With r2SCAN, we obtain for the S-S pair (SAs–SAs) in CuAu-type In0.5Ga0.5As (an ordered alloy) a lowest energy found relative to the nearest-neighbour configuration for defects 5.87 Å apart in charge state +2 of -0.07 eV and a lowest energy found relative to the nearest-neighbour configuration for defects 5.92 Å apart in charge state +2 of -0.07 eV.
With r2SCAN, we obtain for a (111)-oriented fcc cesium surface (Cs termination above Cs) a surface energy per unit area of 0.07 J/m².
Calculations on a (111)-oriented Ba2CePtO6 surface (Fm-3m, #225) (a half layer of Pt termination above BaO3) with r2SCAN yield a shift of the outer Pt atoms toward the vacuum, relative to the slab midplane of -0.51 angstrom.
Calculations on a (10-11)-oriented 14H-silicon carbide surface (SiC (out of Si3C3) termination above Si, C (out of SiC), Si (out of SiC), C, Si2C2 (out of Si3C3), Si, SiC, C, Si, C, SiC2 (out of Si2C2) and Si3C3 and, on the other side, Si (out of Si2C2) termination above SiC (out of Si3C3), C (out of SiC), Si (out of SiC), Si2C2 (out of Si3C3) and Si2C2) with r2SCAN yield an avg. surface energy γs of 3.98 J/m² and an isotropic part of the mean tensile surface stress of -1.0 N/m. In the lab, SiC (hexagonal, P63mc) shows a mean surface energy of 3 J/m².
With r2SCAN, we obtain for a (101)-oriented ramsdellite titania surface (Pnma, #62) (O termination above TiO, from the bulk band edges) a conduction band minimum below the vacuum level of 5.02 eV. In the lab, TiO2 (rutile, P42/mnm) shows an electron affinity of 3.9 eV (approximate).
Calculations on the (101) surface of La2MoO6 (I-42m) (ending in La over O, from the bulk band edges) with HSE06 yield a conduction band minimum below the vacuum level of 1.68 eV.
With r2SCAN with HSE06 band edges, we obtain for N substituting for S (NS) in Ag2CdSiS4 (Pmn21, #31) (site 2a at 0 0.39 0.87) an unpaired-spin count for q = 0 of 1 and an unpaired-spin count for q = -1 of 0.00.
Calculations on a (001)-oriented ordered BaIn0.5Ga2Al1.5 surface (P-4m2, #115) (Al termination above 2 Ga) with r2SCAN yield a vacuum work function of 3.90 eV.